Simulation summary

r2SCAN run on IrOsTa (Pnma, orthorhombic), (0 1 0) surface plane finished: surface energy per unit area = 2.57 J m⁻²
r2SCAN+U run on Y3Fe3Sc2O12 (Ia-3d), neutral O vacancy finished: net moment change per monovacancy (ΔM_vac) = 0.00 Bohr magnetons
HSE06 run on AgGaS4Zn2 (I-42m, tetragonal) finished: cell volume per atom = 20.8 Å^3/atom
r2SCAN run on Li15FeO7N (Cm) finished: cell volume per atom = 8.2 Å^3/atom